{"compound": "Ga-Zn-O in the amorphous phase (Ga:Zn at. ratio 2:1)", "system": "Ga atom (neighbours O at 1.82, 1.88 and 1.94 Å; nearest metal Ga at 2.98 Å; 1.71 Å from the defect) with the most spin in its sphere at an O vacancy holding one H (charge 0; as H on metal; the missing O was bonded to 3 Ga; nearest metals Ga at 1.7 Å, Ga at 1.7 Å, Ga at 2.0 Å, Ga at 3.3 Å and Zn at 3.4 Å)", "method": "r2SCAN", "remark": "not checked against measurements; a learned potential made the glass; this method's Ga and In couplings were 30 to 70% too small in two measured radicals; the isotropic part lacks core polarization; this form is never the stable one in HSE06", "isotropic ⁶⁹Ga hyperfine coupling [MHz]": 3059, "principal ⁶⁹Ga hyperfine value (smallest in size) [MHz]": 2985, "principal ⁶⁹Ga hyperfine value (middle in size) [MHz]": 2987, "principal ⁶⁹Ga hyperfine value (largest in size) [MHz]": 3206}
{"compound": "B2 NiAl", "space_group": "Pm-3m", "system": "(110) top surface, current in that plane and perpendicular to [001], single crystal with fully diffuse surfaces", "method": "r2SCAN + a Boltzmann size-effect model", "remark": "not checked against measurements; its bulk resistivity comes from a calculation that missed its lab check", "square-wire resistivity at 295 K (5 nm wide) [μΩ cm]": 22.2, "square-wire resistivity at 295 K (10 nm wide) [μΩ cm]": 13.9, "square-wire resistivity at 295 K (20 nm wide) [μΩ cm]": 9.64}
{"compound": "the reaction CF3CO* → CF2CO* + F* on Ir(211)", "method": "harmonic transition-state theory on optB88-vdW//rev-vdW-DF2", "remark": "the same calculation in rev-vdW-DF2 missed its lab check on barriers", "log10 of the forward rate constant in s⁻¹ (200 °C)": 1.7, "log10 of the forward rate constant in s⁻¹ (300 °C)": 3.7, "log10 of the forward rate constant in s⁻¹ (400 °C)": 5.2, "log10 of the backward rate constant in s⁻¹ (300 °C, per site at unit coverages)": 2.9}
{"compound": "antiparallel bilayer of H-WTe2 on H-MoTe2 in AbA BaB stacking", "system": "stacking notation starts at the bottom, capitals mark anions, common in-plane lattice imposed on the layers", "method": "HSE06 on r2SCAN+rVV10 geometries", "remark": "not checked against measurements", "calculated band gap [eV]": 1.32}
{"compound": "neutral Ge atom interacting with a neutral Nb atom in vacuum", "system": "pair energy minus the sum of the isolated-atom energies, lowest state found", "method": "scalar-relativistic ωB97M-V", "remark": "not checked against measurements", "interaction energy (1.3 Å apart) [eV]": 40.46, "interaction energy (1.4 Å apart) [eV]": 25.65, "interaction energy (1.5 Å apart) [eV]": 15.91, "interaction energy (1.6 Å apart) [eV]": 9.478, "interaction energy (1.8 Å apart) [eV]": 2.099, "interaction energy (2 Å apart) [eV]": -0.904}
{"compound": "reaction CH3N(CH3)CHC(CH3)O* → CH3N(CH)CH3* + CH3CO* on Ni-terminated δ-Ni2Si(100) (axes b < a < c)", "method": "harmonic transition-state theory on rev-vdW-DF2", "remark": "this method missed its lab check on barriers", "log10 of the forward rate constant in s⁻¹ (200 °C)": 1.7, "log10 of the forward rate constant in s⁻¹ (300 °C)": 4.0, "log10 of the forward rate constant in s⁻¹ (400 °C)": 5.6, "log10 of the backward rate constant in s⁻¹ (300 °C, per site at unit coverages)": 5.5}
{"compound": "Hf(NEtMe)4 adsorbed on bare β-Ga2O3(010)", "system": "coverage 0.49 per nm², intact", "method": "RPBE-D3//r2SCAN+rVV10", "remark": "not checked against measurements; partly dissociated, with a bond stretched by over 18%; the surface is metastable, as it has a lower form; a bond of the surface opens", "adsorption energy (negative if bound) [eV]": -4.03}
{"compound": "gas-phase dissociation ZrMe4 → ZrMe3 + CH3", "method": "CCSD(T)//ωB97X-D3(BJ)", "remark": "not checked against measurements", "bond dissociation energy at 0 K [eV]": 3.22}
{"compound": "C1 W2", "space_group": "P-31m, trigonal", "system": "vacancy-mediated migration of silver, substitutional on the W site, paired with V_W", "method": "optB86b-vdW on r2SCAN geometries", "remark": "not checked against measurements", "solute-vacancy binding energy (positive if they attract) [eV]": 0.39}
{"compound": "amorphous 2:1:1 indium-gallium-zinc oxide", "system": "In atom (bonded to 6 O at 2.10 to 2.60 Å), quenched structure 7, no defects", "method": "HSE06 on r2SCAN geometries", "remark": "such values missed their lab check, which had only other elements; a learned potential made the glass", "quadrupole coupling C_Q of ¹¹⁵In [MHz]": 156}
{"compound": "initially bare wurtzite ZnO(10-10), after adsorbing 4.5 HCl per nm²", "system": "reaction HCl(g) → HCl(surface, split or whole), 1.34 nm² cell", "method": "(RPA+rSE)@PBEsol//r2SCAN+rVV10", "remark": "not checked against measurements", "mean reaction energy (from zero up to this coverage) [eV]": -2.04}
{"compound": "Al1 N2 Ti1", "space_group": "I41/amd, tetragonal", "system": "vacancy-mediated migration of silver, ordered alloy, substitutional on the N site, paired with a N vacancy", "method": "PBEsol on r2SCAN geometries", "remark": "the same calculation in r2SCAN missed its lab check", "activation energy of diffusion at a fixed vacancy concentration [eV]": 2.51}
{"compound": "Mo(110)-(2×1) with 0.5 ML of O in threefold hollow sites", "system": "surface O atom (bonded to 3 Mo, and to Si of the adsorbate; 0.3 Å above the adsorbate-free surface's top heavy atom) beside reacted SiHCl3 (split into Cl2HSi (on O) and Cl (on Mo)), 0.89 nm⁻² coverage", "method": "r2SCAN ΔSCF on r2SCAN+rVV10 geometries", "remark": "its lab check passed, but had no case like this; other products may be lower", "core-level O 1s binding energy (from the Fermi level, calibrated to one measured line) [eV]": 531.89}
{"compound": "β-Si3N4", "space_group": "P63/m, hexagonal", "system": "antisite silicon on the nitrogen sublattice complexed with a vacant nitrogen site, first N site 3-coordinate by Si, mean 1.74 Å, second N site 3-coordinate by Si, mean 1.74 Å, spin-only moments 1 μB (charge -1) and 0 μB (charge -2)", "method": "HSE06", "remark": "one charge is never the lowest (negative U); such barriers missed their lab check, and real ones can be far lower", "classical capture barrier from the configuration-coordinate curves (electron capture at charge -1) [eV]": 0.95, "Marcus capture barrier (electron capture at charge -1) [eV]": 0.65}
{"compound": "NH2 overlayer on CsCl-structured RuSi(110) with both Ru and Si exposed", "system": "cell cross-section 0.97 nm^2", "method": "RPBE//rev-vdW-DF2", "remark": "not checked against measurements", "mean formation energy per adsorbate (1.0 per nm², against NH3(g) and H2(g)) [eV]": 0.18, "mean formation energy per adsorbate (4.1 per nm², against NH3(g) and H2(g)) [eV]": 0.25, "mean formation energy per adsorbate (6.2 per nm², against NH3(g) and H2(g)) [eV]": 0.37, "mean formation energy per adsorbate (8.2 per nm², against NH3(g) and H2(g)) [eV]": 0.41, "mean formation energy per adsorbate (10.3 per nm², against NH3(g) and H2(g)) [eV]": 0.50, "mean formation energy per adsorbate (12.3 per nm², against NH3(g) and H2(g)) [eV]": 0.62}
{"compound": "Si(111), with one OH on each top Si atom", "system": "surface O atom (bonded to Si, and to Mo of the adsorbate; 0.1 Å below the adsorbate-free surface's top heavy atom) beside the adsorbed product of the step O-H* + MoO2Cl2 → O-MoO2Cl* + HCl, coverage 0.87 per nm²", "method": "r2SCAN ΔSCF on r2SCAN+rVV10 geometries", "remark": "its lab check passed, but had no case like this; an idealized termination; the product may have lower forms; less sure, as electrons probably drifted into a level that the hole pulls down", "core-level O 1s binding energy (from the vacuum level of the adsorbate-free surface, calibrated to one measured line) [eV]": 536.47}
{"compound": "α-cristobalite SiO2(101) with 4.9 Q³ silanols/nm²", "system": "N atom (in C4H13MoN2; bonded to 2 C and Mo; N-C 1.45 to 1.46 Å, N-Mo 1.89 Å) of the adsorbed product of the step O-Mo(NMe2)3* → O-MoH(NMe2)2* + MeN=CH2 (earlier: Mo(NMe2)4 binds at O-H and loses NMe2 as HNMe2), 0.61 nm⁻² coverage", "method": "HSE06 ΔSCF on r2SCAN+rVV10 geometries", "remark": "its lab check passed, but had no case like this; not fully relaxed in its magnetic state; the product may have lower forms", "core-level N 1s binding energy (from the vacuum level of the adsorbate-free surface, calibrated to one measured line) [eV]": 404.56}
{"compound": "substitutional Ta on one Al site 5.4 Å below the Al-terminated Al3Ti(110) surface", "method": "rev-vdW-DF2", "height of Ta above the clean surface's top atoms [Å]": -5.31, "displacement of Ta from the lattice site [Å]": 0.05, "distance from Ta to the nearest Al [Å]": 2.75, "distance from Ta to the nearest Ti [Å]": 2.83, "Bader charge of Ta [e]": -0.85, "largest displacement of a host atom [Å]": 0.09}
{"compound": "gas-phase reaction Pt(CO)3(PMe3) → Pt(CO)3 + PMe3", "method": "a collision-limit estimate on ωB97M(2)//PBE0-D3(BJ)", "remark": "not checked against measurements", "log10 of an upper bound on the high-pressure rate constant in s⁻¹ (200 °C)": 5.2, "log10 of an upper bound on the high-pressure rate constant in s⁻¹ (300 °C)": 7.6, "log10 of an upper bound on the high-pressure rate constant in s⁻¹ (400 °C)": 9.2}
{"compound": "N on O's site in amorphous In-Zn oxide (In:Zn = 1:3)", "system": "at an O site originally bonded to Zn at 1.99 Å, Zn at 2.02 Å, In at 2.13 Å, In at 2.30 Å", "method": "HSE06", "remark": "a learned potential made the glass; not checked against measurements, and a related check on crystals missed; a single hole may be bound too weakly; one site in one model", "effective correlation energy U [eV]": -0.04}
{"compound": "LaF3(0001)", "system": "ligand transfer F* + Hacac → acac* + HF, which hands acac to a top La atom (originally bonded to 9 F), 1.33 nm² cell", "method": "r2SCAN+rVV10", "remark": "this method missed its lab check on barriers; a higher saddle may lie on the way; a lower path may exist; other bonds change too; the product has a lower form", "overall barrier (largest rise from any state to a later one, desorption included) [eV]": 1.71}
{"compound": "polar orthorhombic (Pca21) HfO2 with Ba on 3.12% of the cation sites and compensating vacancies on 1.56% of the O sites", "system": "(001) film at 0% biaxial strain, one quasi-random Hf31BaO63 cell, single domain, axis 1 the long one and 3 along the polarization as counted from fluorite", "method": "LDA", "remark": "not checked against measurements", "piezoelectric constant e33 [C/m²]": -1.51, "piezoelectric constant e31 [C/m²]": -1.27, "piezoelectric constant e32 [C/m²]": -1.53, "piezoelectric constant e15 [C/m²]": -0.17, "piezoelectric constant e24 [C/m²]": 0.62}
{"compound": "gaseous LaBr⁻", "system": "doublet, anion of: lanthanum monobromide", "method": "ωB97X-D3(BJ)", "Hirshfeld charge on the La atom [e]": -0.58, "Hirshfeld charge on the Br atom [e]": -0.41, "Hirshfeld spin population on the La atom": 0.98, "Hirshfeld spin population on the Br atom": 0.02}
{"compound": "an isolated pair of neutral Hg atoms", "system": "lowest electronic state found", "method": "scalar-relativistic r2SCAN", "highest occupied orbital energy (1.6 Å apart) [eV]": -3.94, "highest occupied orbital energy (1.8 Å apart) [eV]": -4.50, "highest occupied orbital energy (2 Å apart) [eV]": -4.89, "highest occupied orbital energy (2.2 Å apart) [eV]": -5.20, "highest occupied orbital energy (2.4 Å apart) [eV]": -5.47, "highest occupied orbital energy (2.6 Å apart) [eV]": -5.71}
{"compound": "corundum (Al2O3)", "system": "antimony-for-aluminum substitution, spin state with total moment 0 μB for defect charge 0 and 1 μB for defect charge -1", "method": "DD-r2SCAN", "transition level above valence band (0/-1) [eV]": 7.81, "transition level below conduction band (0/-1) [eV]": 2.34}
{"compound": "AlCp adsorbed on Al-terminated θ-CuAl2(001) precovered with 10.9 Al per nm²", "system": "cell cross-section 1.46 nm^2", "method": "rev-vdW-DF2", "net Bader charge on the adsorbate [e]": -0.28, "work function change on adsorption [eV]": -0.37, "highest harmonic wavenumber of the adsorbate [cm-1]": 3136}
{"compound": "Si on Mo's site in a stack of amorphous Al2O3 between Mo(110) electrodes with 6.2 more O per nm²", "system": "in the electrode's outer plane at interface 1, at a site bonded to 6 Mo + 3 O, 8.9×10¹³ per cm²", "method": "HSE06", "remark": "one site in one model", "Bader charge of the Si atom [e]": -0.28}
{"compound": "polar Pca2₁ phase of Hf0.5Zr0.5O2 with 6.25 cat.% Sr and compensating vacancies on 3.12% of O sites", "system": "stress-free, Hf15Zr15Sr2O62 SQS supercell, one configuration", "method": "r2SCAN+rVV10", "remark": "not checked against measurements", "calculated band gap (counting any defect levels) [eV]": 4.01}
{"compound": "hydroxylated monoclinic HfO2(-111) with terminal and bridging OH densities of 2.3 and 2.3 nm⁻² respectively", "system": "band of the O-H stretch of OH bonded to two Hf (one mode per cell) at the reacting site after the step O-H* + SiMe3(NMe2) → O-SiMe3* + HNMe2, supercell cross-section 1.3 nm²", "method": "r2SCAN+rVV10", "remark": "not checked against measurements; the product may have lower forms", "infrared intensity (per cell, field normal to the surface) [km/mol]": 3.4}
{"compound": "Ge(110) with H termination away from the reaction site", "system": "reaction Cl* + H* → HCl(g) (recombinative desorption) at two bonded surface atoms (Ge-Cl and Sn-H), periodic surface cell, 1.36 nm²", "method": "transition-state theory on RPBE//r2SCAN+rVV10", "remark": "r2SCAN+rVV10 missed its lab check on barriers", "log10 of the rate constant of crossing the barrier in s⁻¹ (300 °C)": 0.2, "log10 of the rate constant of crossing the barrier in s⁻¹ (400 °C)": 2.2, "log10 of the rate constant of crossing the barrier in s⁻¹ (500 °C)": 3.6}
{"compound": "interstitial C at the coincidence interface of tetragonal MoSi2(110) with Ru(0001)", "system": "one solute atom per 1.24 nm², matched at 7:19 surface cells, rotated by 4.2°, Ru strained by 1.6% and 1.3%", "method": "PBEsol", "remark": "the same calculation in r2SCAN missed its lab check; an idealized interface, with no sites tried inside the Ru; the conductor would break within itself first", "Rice-Wang change in the work of separation per solute atom (negative if embrittling) (solute on the Ru fracture surface) [eV]": -0.85}
{"compound": "vacant O site in amorphous In–Zn oxide (In:Zn = 2:1)", "system": "168-atom model no. 6, EF = E_CBM, chemical potential from ½O2", "method": "HSE06 (relaxed in HSE06)", "remark": "a learned potential made the glass; not checked against measurements", "lowest formation energy plus long-range migration barrier (charge +2) [eV]": 2.54}